Calculated properties

Compound & Symmetry & Case & experiment & Functional & Remark & Result \\
\hline
4H-SiC & P63mc, no. 186 & defect pair of O on the C site and Ti on the Si site, 4H polytype, charge +2, on the C site with 4 Si at 1.88 to 1.90 Å and the Si site with 4 C at 1.88 to 1.89 Å, atom: Ti with 3 C at 1.97 to 2.01 Å and 1 O at 2.05 Å, part of the defect & - & HSE06 ΔSCF on r2SCAN geometries & such values missed their lab check, which had only other elements & Ti 2p core-level binding energy shift relative to substitutional Ti on the Si site in charge state 0 1.52 eV \\
SiH3N(C(CH3)(NCH3))(CH3)* → Me-amd* + SiH3* on the Co/Si-terminated CoSi2(110) surface & - & Me-amd: N,N'-dimethylacetamidinate & - & optB88-vdW//rev-vdW-DF2 & the same calculation in rev-vdW-DF2 missed its lab check; it probably has a faster way to split; DFT didn't follow the whole path & activation energy (E_a) relative to the adsorbed reactant state 0.12 eV; transition-state energy relative to the gas-phase reactant -0.97 eV \\
Zr & P63/mmc, no. 194 & Sc diffusion via vacancies, on Zr's site, paired with a vacancy of Zr & - & RPBE on r2SCAN geometries & the same calculation in r2SCAN missed its lab check on differences between solutes & activation energy for diffusion including vacancy formation, thermal equilibrium vacancies 2.73 eV; Q at fixed vacancy concentration 0.68 eV \\
amorphous InZnO_x (In/Zn = 1/3) & - & In atom (bonded to 6 O at 2.07 to 2.33 Å), defect-free, quenched sample 5 & - & r²SCAN & such values missed their lab check, which had only other elements; a learned potential made the glass & ¹¹⁵In quadrupole coupling C_Q (eQV_zz/h) -164 MHz; electric field gradient asymmetry parameter 0.51 \\
dissociation of adsorbed Al(CH3)2Cl into adsorbed Al(CH3)2 and Cl on CH3-precovered Al/Rh-terminated RhAl(110) (7.9 CH3/nm²) & - & 1.01 nm² cell & - & RPBE//rev-vdW-DF2 & the saddle has no imaginary mode on a rigid slab; the layer rearranges into a higher form than its reference, and a lower one may exist; the reactant is unbound in this method, so this means little & activation energy (E_a) relative to the adsorbed reactant state 3.59 eV \\
α-cristobalite SiO2(101) surface with 4.9 single silanol groups/nm² & - & reaction O-Mg(C5H5)* + N2H4 → O-Mg(NHNH2)* + CpH (co-reactant's ligand exchange; following O-H* + MgCp2 → O-Mg(C5H5)* + CpH; the grafted Mg is bonded to one O and one OH of the surface), 1.63 nm² cell & - & r2SCAN+rVV10 & - & pre-reaction HOMO level of the slab relative to E_vac -5.92 eV; lowest unoccupied eigenvalue of the slab prior to the step (E_vac = 0) -1.74 eV; change in outward dipole moment per cell from the initial surface to the transition state 0.76 e Å; Hirshfeld charge on the reacting Mg atom in the transition state 0.47 e \\
lithium- and hafnium-codoped wurtzite GaN, with 8.33% and 16.7% of cation sites occupied, respectively & - & stress-free, one quasi-random Ga36Hf8Li4N48 cell & - & r2SCAN+rVV10 & - & mean bond length of lithium atoms 2.064 angstrom \\
zinc-blende GeSi & - & Li on the Ge site & - & HSE06 & not converged with the cell's size; may be too deep; a charge may not be stable & charge-state transition level (0/-1) referenced to the VBM 0.49 eV; charge-state transition level (0/-1) under the CBM 0.61 eV \\
a-Ta2O5 with OH coverage of 4.7 nm⁻² & - & surface Ta atom (bonded to 6 O; 3.8 Å below the adsorbate-free surface's top heavy atom) beside intact adsorbed pyridine, coverage 0.79 per nm² & - & HSE06 ΔSCF on r2SCAN+rVV10 geometries & its lab check passed, but had no case like this; one small patch, and a learned potential made the glass; the surface is metastable, as it has a lower form; less sure for a transition metal in a compound & E_B(Ta 4f7/2) − E_B(substrate Ta 4f7/2) -0.05 eV \\
reaction cyclo[C(CCHO)CCHCHCH]* → cyclo[C(CCH)CCHCHCH]* + O* on Rh(211) precovered with 15.0 O per nm² & - & 1.07 nm² cell & - & r2SCAN+rVV10//rev-vdW-DF2 & not checked against measurements; the surface itself rearranges; the layer rearranges into a higher form than its reference, and a lower one may exist; the search may have missed a lower arrangement of the layer; the slab's lower magnetic state isn't used & energy change of the surface reaction, each species adsorbed on its own 1.84 eV \\
the reaction Hf(NH)I3* → Hf(NH)I2* + I* on Hf/N-terminated HfN(100) & - & - & - & harmonic transition-state theory on optB88-vdW//rev-vdW-DF2 & the same calculation in rev-vdW-DF2 missed its lab check on barriers & log10(k_1/s⁻¹), forward step, T = 200 °C 6.3; log10(k_1/s⁻¹), forward step, T = 300 °C 7.4; log10(k_1/s⁻¹), forward step, T = 400 °C 8.2; log10 of the reverse rate coefficient in s⁻¹ per surface site at 300 °C, for unit coverages of the reacting species 11.2 \\
the reaction Ru(acac)3* → Ru(CH3C(O)CHC(CH2)O)(acac)2* + H* on Ru(10-11) & - & acac: acetylacetonate & - & rev-vdW-DF2 & this method missed its lab check; close to its periodic image, so may depend on the cell's size & activation energy (E_a) relative to the adsorbed reactant state 0.08 eV \\
HfZrO4 & P21 & Be on Zr's site, an ordered alloy, with the pure elements as reservoirs & - & HSE06 & a hybrid suits this metal reservoir poorly; not checked against measurements & energy of defect formation with the Fermi level at the gap centre 5.50 eV; q minimizing the formation energy E_f(q) at E_F = E_g/2 above the VBM -2 e; defect formation energy ΔH_D,q (q = +3, E_F = E_V) 5.06 eV; defect formation energy ΔH_D,q (q = +2, E_F = E_V) 5.99 eV; defect formation energy ΔH_D,q (q = -2, E_F = E_V) 11.23 eV \\
AlH2(Me-amd) adsorbed on Al-terminated θ-CuAl2(001) & - & Me-amd: N,N'-dimethylacetamidinate & - & detailed balance with unit sticking on r2SCAN+rVV10//rev-vdW-DF2 & the same calculation in rev-vdW-DF2 missed its lab check on binding energies & log10 of the rate constant for desorption in s⁻¹ at 300 °C -1.3; log10 of the rate constant for desorption in s⁻¹ at 400 °C 2.0 \\
Co (20-21) & P63/mmc, no. 194 & unreconstructed, terrace ending in a close pair of planes, vicinal to (10-10), lowest-energy edge termination in PBEsol, whose least coordinated atom is Co with 8 neighbours & Co (hcp, P63/mmc): work function = 5 eV & r2SCAN+rVV10 on rescaled PBEsol geometries & not checked against measurements & workfunction 4.8 eV \\
vapor-phase ligand metathesis of SnH2Cl2 with SiH4 giving SnH3Cl and SiH3Cl & - & - & - & PBE0-D3(BJ)//ωB97X-D3(BJ) & not checked against measurements & molar reaction enthalpy Δ_rH at T = 298 K -2.8 kJ/mol \\
diamond (C) & - & vanadium substitutional, charge 0, spin 1/2, about D2d symmetry, nucleus: C with 4 C at 1.54 to 1.56 Å, 2.97 Å from the atom with the most spin, mean of 4 alike & - & r2SCAN on HSE06 geometries & in a test radical the isotropic part was over 25% off the all-electron value & isotropic HFCC for ¹³C -1.68 MHz; anisotropic ¹³C HFC A_aniso (A∥ = A_iso + 2A_aniso) 0.69 MHz \\
NiCp(NO) adsorbed on Si-terminated NiSi2(111) precovered with 2.6 N(CH3)2 per nm² & - & 1.15 nm² cell & - & RPBE//rev-vdW-DF2 & the same calculation in rev-vdW-DF2 missed its lab check on clean surfaces & energy of adsorption (negative = exothermic) 0.64 eV; adsorption energy difference from the bare surface (positive if weaker) 0.84 eV \\
hydroxylated monoclinic ZrO2(-111) surface (4.5 bridging OH/nm²) & - & C atom (bonded to 3 C and Ru; one of 2 alike) of intact adsorbed Ru(EtCp)2, coverage 0.75 per nm² & - & r2SCAN on r2SCAN+rVV10 geometries & - & ground-state QTAIM charge of C -0.12 e; Bader charge on C in the core-hole state, including the charge of the hole -1.19 e; Bader electrons gained by the adsorbate upon core-hole creation (overestimates the charge transfer) 0.07 \\
Al2O3 on GaN(0001) & - & Ga atom (bonded to 3 N at 1.88 to 1.89 Å; 2.4 Å from the defect's centre; 1.2 Å into the GaN from the interface at the Ga face (0001) of GaN) at an O vacancy (charge +2; 1.1 Å into the amorphous Al2O3 from the interface at the Ga face (0001) of GaN) in a stack & - & r2SCAN ΔSCF on HSE06 geometries & atoms' shifts narrowly missed their lab check; one small model of the interface; the glass has partly ordered; includes a wider rearrangement of the stack & Ga 2p core-level shift (CLS) referenced to the same atom in the defect-free cell 1.05 eV \\
wurtzite GaN with Mg on 37.5% of the cation sites and W on 12.5% of the cation sites & - & stress-free, one quasi-random Ga24Mg18W6N48 cell, uniform polarization reversal through the layered hexagonal structure & - & r2SCAN+rVV10 & not checked against measurements; an electronic state is unsure & barrier height for polarization switching 118.6 meV per formula unit; energy of the switched state referenced to the as-built state, dopants staying on the same sites 17.2 meV per formula unit; half the switched polarization along c 116.5 μC/cm² \\
hydroxylated monoclinic HfO2(-111) (2.3 terminal and 2.3 bridging OH per nm²) with OH replaced by F at 3.1 per nm² & - & recoil ejection of F from the surface, kick along the outward normal to the F atom, which has 2 F-Hf bonds to the surface and lies 0.81 Å below the highest atom, 1.31 nm² cell at 0 K & - & RPBE on r2SCAN geometries & not checked against measurements & neutral F removal energy at frozen geometry 6.56 eV \\
the reaction H2* → 2 H* on Al/Ir-terminated IrAl(110) precovered with 8.8 CH3 per nm² & - & 1.02 nm² cell & - & rev-vdW-DF2 & this method missed its lab check on clean surfaces' barriers; the barrier may be too low, as DFT didn't follow the whole path & activation energy (E_a) relative to the adsorbed reactant state 1.34 eV; reverse activation barrier from the separately adsorbed products 1.99 eV; transition-state energy relative to the gas-phase reactant 1.28 eV \\
ZrSiO4 & I41/amd & La on Zr's site next to interstitial H, charge +1, spin 1/2, about C1 symmetry, nucleus: Si with 4 O at 1.60 to 1.68 Å, 1.68 Å from the atom with the most spin & - & HSE06 & this charge is never the stable one; the isotropic part lacks core polarization & eigenvalue of A(²⁹Si) closest to zero 17.1 MHz; ²⁹Si A-tensor principal component of second-largest magnitude 19.1 MHz; largest-magnitude principal value of the ²⁹Si hyperfine tensor 19.9 MHz \\
adsorbate-free Ge(001)-(2×1) & - & reaction Si(SiH3)4(g) → Si(SiH3)3* + SiH3* (dissociative adsorption; the two halves go to facing atoms of two dimer rows) at whichever two nearby dimer atoms give the lowest path (bare Ge and bare Ge), 2.56 nm² cell & - & r2SCAN+rVV10 & not checked against measurements & energy of adsorption before reaction, with negative values for bound states -0.95 eV; E(product) − E(separated reactants) -2.04 eV; reaction energy ΔE, separated reactants → product, at the most favorable site found -2.40 eV \\
deposition of solid Ir from one IrH(PF3)4(g) and 4 N2O(g), releasing 4 POF3(g), 1/2 H2(g) and 4 N2(g) & - & - & - & rev-vdW-DF2 & this method missed its lab check, putting depositions too far uphill & E_elec(products) − E_elec(reactants) -10.18 eV; reaction free energy at 200 °C with each gas at 1 bar -12.73 eV; reaction free energy at 300 °C with each gas at 1 bar -13.20 eV; reaction free energy at 400 °C with each gas at 1 bar -13.67 eV \\
amorphous GaZnO_x (Ga/Zn = 1/2) & - & Zn atom (bonded to 4 O; 3.38 Å from the defect) at interstitial H (charge -1; as a hydroxyl; nearest metals Zn at 2.2 Å, Zn at 2.4 Å, Zn at 2.5 Å, Zn at 2.6 Å and Zn at 2.7 Å) & - & LAK on r2SCAN geometries & such values missed their lab check; a learned potential made the glass; metals trap two of the electrons, and in HSE06 such forms are almost never as stable as charge +1; includes a lasting rearrangement of the glass & C_Q(⁶⁷Zn) 28.8 MHz \\
amorphous GaZnO_x (Ga/Zn = 5/1) & - & Ga atom (bonded to 4 O; 2.79 Å from the defect) at interstitial H (charge -1; as a hydroxyl; nearest metals Ga at 2.5 Å, Ga at 2.8 Å, Ga at 2.8 Å, Ga at 2.8 Å and Zn at 3.2 Å) & - & r²SCAN & not checked against measurements; a learned potential made the glass; metals trap two of the electrons; without the cell's charged background, about 0.2 eV higher per unit of positive charge; with the core hole its sign may differ & Ga 1s BE shift (initial state only) vs. mean Ga BE of the defect-free film -0.29 eV; defect-induced initial-state shift in the Ga 1s binding energy of the same atom 0.11 eV \\
TiI4 on Al-terminated Al3Ti(110) with 17.1 H atoms per nm² preadsorbed & - & 1.4 nm² cell & - & rev-vdW-DF2 & this method missed its lab check on clean surfaces; the surface itself rearranges; the layer rearranges into a higher form than its reference, and a lower one may exist; an adsorbed state may be short-lived; it may split as it lands; the search may have missed a lower arrangement of the layer & energy of adsorption (negative = exothermic) -1.48 eV; adsorption energy difference from the bare surface (positive if weaker) 0.96 eV \\
B/Zn(0001) (single adatom) & - & - & - & RPBE & not checked against measurements; the adatom is metastable, as it's lower once it enters or rearranges the surface; the adatom is partly embedded, or the surface buckles under it & E_ads (vs. isolated atom, negative = bound) -3.125 eV \\
a CuInP2S6-type monolayer of AgSbP2Se6 & - & in a form with no polar shift, on its own relaxed lattice & - & PBEsol & not checked against measurements & relative energy (polar phase taken as zero) 34.3 meV per 10-atom cell \\
substitutional Sb on the Hf site in amorphous Hf41Si11N48 & - & mean over sites & - & PBEsol on r2SCAN geometries & not checked against measurements; a learned potential made the glass; some hops differ from the host atom's; only 2 sites gave a value; sites were chosen for an easy hop of the host's atom & binding energy of the solute–V_Hf pair at neighbouring sites (positive = bound) -0.58 eV; vacancy-mechanism activation energy referenced to Hf self-diffusion, ΔE_m − E_b with E_b positive for attraction -0.30 eV \\